First-principles data

PBEsol gives an As-on-Sn substitution in Cu2Sn (P4/nmm) (1 in 8) (remark: doubtful) a substitutional energy of 0.30 eV.